- HfSTe (R3̄m): r2SCAN+rVV10 (remark: doubtful: it includes the strain energy of another functional's geometry) ΔEf -1.41 eV/atom
- KNbS₃ (Amm2), -1.2% strain applied along the [001] axis: DFT-PBEsol mean atomic volume 22.8 Å³ per atom